r2SCAN+SOC gives the (101) surface of Mg2TaPt3 (P4/mmm) (11.1 Å film) a density of states within about 0.2 eV of the Fermi level of 0.433 states/eV per atom.